[dielectric-dependent PBE0] interface between NbTbO4 and gallium nitride (remark: a learned potential made the glass; 4f levels left out): computed E_g,ins = 5.404 eV
[dielectric-dependent PBE0] amorphous Si0.9Al0.1N1.3 on Ga2AsSb (remark: a learned potential made the glass; this method failed its lab check): computed E_g,ins = 4.741 eV
[dielectric-dependent PBE0] interface between Hf0.8Er0.2O1.9 and indium phosphide (remark: a learned potential made the glass; this method failed its lab check; 4f levels left out): computed E_g,ins = 6.235 eV
[dielectric-dependent PBE0] interface between Mg0.9Hf0.1O0.67N0.29 and gallium nitride (remark: a learned potential made the glass): computed E_g,ins = 3.643 eV
[dielectric-dependent PBE0] interface between Ba0.7Sc0.3O1.15 and gallium nitride (remark: a learned potential made the glass): computed E_g,ins = 4.460 eV
[dielectric-dependent PBE0] amorphous Mg0.6Zr0.4O1.4 on monolayer MoS2 (remark: a learned potential made the glass; this method failed its lab check): computed E_g,ins = 6.017 eV
[dielectric-dependent PBE0] interface between Mg0.8Hf0.2O1.2 and silicon (remark: a learned potential made the glass; this method failed its lab check): computed E_g,ins = 5.938 eV
[dielectric-dependent PBE0] amorphous B0.8Zn0.2O1.4 on GaN (remark: a learned potential made the glass): computed E_g,ins = 8.454 eV
[dielectric-dependent PBE0] interface between B0.8Ti0.2O1.6 and 4H-SiC (remark: a learned potential made the glass): computed E_g,ins = 7.389 eV
[dielectric-dependent PBE0] interface between AlYO3 and gallium arsenide (remark: a learned potential made the glass; this method failed its lab check): computed E_g,ins = 6.418 eV
[dielectric-dependent PBE0] interface between Ti0.6Si0.4O2 and AlGaAs2 (remark: a learned potential made the glass; this method failed its lab check): computed E_g,ins = 6.119 eV
[dielectric-dependent PBE0] interface between NbO1.52N0.65 and germanium (remark: a learned potential made the glass; this method failed its lab check): computed E_g,ins = 3.604 eV